Computed values

compound  space group  case  method  remark  defect–dislocation interaction energy, attraction counted as positive, Fermi energy 0.04 eV above the valence band edge [eV]  defect–dislocation interaction energy, attraction counted as positive, Fermi energy 0.61 eV above the valence band edge [eV]
cubic Ge  Fd-3m, No. 227  substitutional Ti on the Ge site at the 90° Shockley partial dislocation, Burgers vector 1/6⟨112⟩, line along ⟨110⟩, glide plane (111), core structure: glide set, with the double-period reconstruction, one defect per 16.1 Å of line  HSE06 on r2SCAN geometries  the same calculation in r2SCAN missed its lab check in Si; an electronic state is unsure  1.06  1.27